| Compound | System | Theory | Remark | Result |
|---|---|---|---|---|
| gas-phase dissociative electron attachment e⁻ + BMe2(NHMe) → BMe2 + NHMe⁻ | - | CCSD(T)//ωB97X-D3(BJ) | not checked against measurements | thermochemical onset at 0 K 5.17 eV |
| a parallel bilayer of WS2 in AbA BcB stacking | sites lettered from the bottom, anions in capitals, in an applied vertical field D/ε0, positive upward, atoms held fixed, steps are vacuum above minus below, without the applied field's own drop | rev-vdW-DF2 | not checked against measurements | potential step at an applied field of 2 V/nm 2015.0 mV |
| Si | substitutional In dopant neighboring a C interstitial defect, charge 0, spin 1/2, about Cs symmetry, nucleus: Si with 1 C at 1.83 Å, 3 Si at 2.33 to 2.48 Å and 1 In at 2.74 Å, 1.83 Å from the atom with the most spin | r2SCAN on HSE06 geometries | sensitive to the k-mesh | net spin within the atom's Voronoi cell 0.006 electrons |
| a-WO3 with 4.1 OH/nm² (W native oxide model) | reaction [C4H9S]* + MoO2Cl2 → Cl* + [C4H9S]MoO2Cl at a full inhibitor layer of butanethiol (bound by BuSH + OH* → C4H9S* + H2O; 4.1 per nm²), less one molecule per cell,, 1.46 nm² supercell | HSE06-D3(BJ)//r2SCAN+rVV10 | not checked against measurements; in the adsorbed product the ligand only bridges to the surface; one patch of a glass that a learned potential made; other bonds change too | reaction energy to the adsorbed products, relative to the separated reactants -0.60 eV |
| trivalent silicon center (nearest neighbors: two Si, one O) near the interface in HfO2/Si(001) with an interfacial layer of nitrided SiO2 | 0.4 Å into the Si from interface 4, the lower (001) face of Si against SiO2, total charge 0, reaction: Si• + H2 → Si-H + H | r2SCAN + harmonic transition-state theory | one path at one site in one model; the released atom ends up bonded, not free; more than one step, with one saddle converged; only H's modes are counted; no tunnelling; the same calculation in HSE06 missed its lab check | KIE (kH/kD) of the forward reaction at 125 °C 4.5; KIE (kH/kD) of the forward reaction at 400 °C 2.8 |
| the gas-phase dissociation YH3 → YH2 + H | - | ωB97M-V//ωB97X-D3(BJ) | not checked against measurements | BDE at 0 K 3.12 eV |
| low-density amorphous InGaZnO4 (4.75 g/cm³) | O atom (neighbours Ga at 1.82 Å (which has 4 O), In at 2.10 Å (5 O), In at 2.13 Å (6 O)), non-defective cell, melt-quench realization 2 | HSE06 ΔSCF on r2SCAN geometries | not checked against measurements; a learned potential made the glass | O 1s BE shift vs. mean O BE of the defect-free film -0.15 eV |
| isolated neutral Ca–Ge diatomic system | energetically lowest electronic state obtained | scalar-relativistic r2SCAN | - | HOMO energy at 1.8 Å -3.18 eV; HOMO energy at 2 Å -3.48 eV; HOMO energy at 2.2 Å -3.61 eV; HOMO energy at 2.4 Å -3.78 eV |